1. antifluorite Li₂O, +2% equibiaxial strain in (111): rigid-ion Morse (force field) energy relative to the unstrained cell 4.578 meV/atom, mean in-plane stress, positive in tension 4.304 GPa
2. CdZnNI (space group R3m): RPBE (remark: doubtful: it includes the strain energy of another functional's geometry) energy of formation 0.35 eV per atom